Computed values

Compound	Symmetry	Functional	Result	experiment
GaMgF₃	Pm3̄m, No. 221	r2SCAN	density 3.98 g/cm³; decomposition energy ΔEd (compound minus competing phases) 191 meV atom⁻¹; atomization energy per atom 4.31 eV atom⁻¹	-
Ni₂Fe	I4/mmm, No. 139	r2SCAN	density 8.78 g/cm³; decomposition energy ΔEd (compound minus competing phases) 50 meV atom⁻¹; atomization energy per atom 4.71 eV atom⁻¹; DOS(EF) 0.61 per eV per atom	Ni2Fe (awaruite, Pm-3m): density = 8.1 g/cm³ (natural mineral, specific gravity, minor Co, S and SiO2)
In₆MgAs₄Se₄	F4̄3m, No. 216	r2SCAN+rVV10	density 5.12 g/cm³; decomposition energy ΔEd (compound minus competing phases) 66 meV atom⁻¹; atomization energy per atom 3.27 eV atom⁻¹	-
FeAl3Si2	Pbcn	r2SCAN	density 3.76 g/cm³; decomposition energy ΔEd (compound minus competing phases) 16 meV atom⁻¹; atomization energy per atom 4.28 eV atom⁻¹; DOS(EF) 0.29 per eV per atom	-
ordered Hf₀.₂₅Zr₀.₇₅N	P3̄m1, No. 164	r2SCAN	density 8.80 g/cm³; decomposition energy ΔEd (compound minus competing phases) 0 meV atom⁻¹; atomization energy per atom 7.28 eV atom⁻¹; DOS(EF) 0.08 per eV per atom	-
NbHf₃N₄	Cmmm, No. 65	r2SCAN	density 12.45 g/cm³; atomization energy per atom 7.29 eV atom⁻¹; DOS(EF) 0.352 per eV per atom	-
SnWO₄ (tin tungstate)	Pnna, No. 52	r2SCAN	density 7.36 g/cm³; decomposition energy ΔEd (compound minus competing phases) 2 meV atom⁻¹; atomization energy per atom 5.79 eV atom⁻¹	-
Mo₂VCa₂Rb₃O₁₂	C2/c, No. 15	r2SCAN	density 3.65 g/cm³; decomposition energy ΔEd (compound minus competing phases) 12 meV atom⁻¹; atomization energy per atom 5.43 eV atom⁻¹	-